First-principles data

r2SCAN meta-GGA predicts that Ga₂In₃B₂N₇ (R3m) (remark: without LO-TO splitting) has a maximum zone-center phonon frequency (no LO-TO splitting) of 1237 cm-1.